Simulation summary

r2SCAN run on Pt10SnPb [No. 47] finished: volume = 16 Å³/atom
PBEsol run on Ga3AlBAs5 [No. 160] finished: formation energy = -0.1 eV/atom
WC run on GdPd2Al3 [No. 191] finished: net magnetic moment = 1.2 μB/atom
PBEsol run on Sr2PtAl [No. 160], biaxial ε∥ = -1.2%, (0001) plane finished: volume = 32 Å³/atom
PBEsol run on orthorhombic inverse perovskite Sr3SiO, biaxial ε∥ = +2.4%, (001) plane finished: hole mass (harmonic mean over directions) = 0.220 m_e, energy relative to the unstrained cell = 7.790 meV/atom, mean in-plane stress, positive in tension = 2.050 GPa
LDA run on MnFe2MgN [No. 123] (remark: doubtful) finished: elastic constant C44 = 114.6 GPa, magnetocrystalline anisotropy (positive for an easy axis) = -0.070 meV/atom, magnetocrystalline anisotropy per volume (positive for an easy axis) = -1.106 MJ/m³, orbital moment of the most magnetic element = 0.038 μB, Poisson's ratio (Hill average) = 0.252, longitudinal speed of sound in a polycrystal = 7.806 km/s
r2SCAN run on MoRh [Cmmm] finished: volume = 15 Å³/atom
HSE06 run on CuP2MoSe6 [No. 12] finished: largest spin moment on one atom = 0.359 μB
PBEsol run on Sr2Ti2P2OF2 [No. 139] finished: formation energy = -2.5 eV/atom
r2SCAN run on Cs2AgCuTe2 [No. 187] finished: elastic Debye temperature = 171.1 K
MACE-MPA-0 (machine-learned potential) run on AlBiO3 [No. 164] finished: volume = 14 Å³/atom
MACE-MPA-0 (machine-learned potential) run on Mo4C3 [No. 166] finished: volume = 11 Å³/atom
BLYP run on Cs2RbScF6 [No. 225] finished: theoretical smallest direct gap = 6.563 eV
PBEsol run on LaZn2 [No. 74], (010) in-plane biaxial strain of +1.5%, no out-of-plane cell relaxation finished: density of states within about 0.2 eV of the Fermi level = 0.833 states/eV per atom, energy relative to the unstrained cell = 2.012 meV/atom, mean in-plane stress, positive in tension = 1.773 GPa
MGGAC run on ScInS2 [No. 194], biaxial ε∥ = +0.5%, (10-10) plane finished: mean electron effective mass = 0.43 m_e
r2SCAN run on Pb2CdSSe2 [No. 107], biaxial ε∥ = -0.8%, (001) plane finished: strain normal to the (001) plane = 0.320 %
optB86b-vdW run on CS2 [No. 136] finished: theoretical smallest direct gap = 2.741 eV
LDA run on NbPt2 [No. 227] finished: density of states within about 0.2 eV of the Fermi level = 1.131 states/eV per atom
RPA@r2SCAN run on 1T-NbSe2 [P-3m1] finished: formation energy = -0.9 eV/atom
r2SCAN run on VRe [Pm-3m] finished: volume = 14 Å³/atom
LDA run on Bi4SeSTe4 [C2/m], C2/m order with 100% unlike pairs (remark: doubtful: it includes the strain energy of another functional's geometry) finished: energy relative to the Pm order = 0.045 meV/atom
SCAN+rVV10 run on BaTaP2 [No. 166] finished: density of states within about 0.2 eV of the Fermi level = 0.536 states/eV per atom, mean Fermi velocity = 4.411 10⁵ m/s
r2SCAN+D4 run on In3Ga3NP4As [No. 1], biaxial ε∥ = +1.5%, (010) plane finished: theoretical band gap = 0.5 eV
HSEsol run on La2InO2 [I4/mmm], +1.6% biaxial strain in the (001) plane finished: volume = 24 Å³/atom